Simulation summary

Within PBE0-D3(BJ)/SMD//B3LYP-D4, the aqueous cleavage of the Zn-O bond of Zn(OH)(H2O)2-OGa(OH)2(H2O) (a cluster model of an oxide of In, Ga, Zn or Sn, such as IGZO or ITO) by oxalic acid (explicit solvation by 3 extra H2O, etchant conc. 1 M, alternate mechanism to the lowest found, via initial addition of the new ligand to the metal) (remark: this method missed its lab check; rough, as a constrained structure stands in for a saddle; the metal has fewer neighbors than in many solids, so may react far more easily than its film; the metal may hold too few waters; ωB97M-V's barriers on metals are below measured ones; forms with a further bridge, which can be much lower, were left out) is found to have an activation free energy at 25 °C (largest rise from the reactants or any earlier minimum) of 25.3 kJ/mol. Within r2SCAN-D4/SMD//B3LYP-D4, the oxidation of the Ge-Si bond in the SiGe cluster model GeH(GeH3)2-SiH3 by aqueous peracetic acid (microsolvated by 3 additional waters, 1 mol/L etchant, concerted oxidation) (remark: this method missed its lab check; ωB97M-V's barriers for Ge and SiGe are far above those from measured etch rates) is found to have an activation free energy at 25 °C (largest rise from the reactants or any earlier minimum) of 69.8 kJ/mol and a log10 of the reaction rate per bond in 1/s from the Eyring equation at 25 °C with 1 M etchant of 0.6.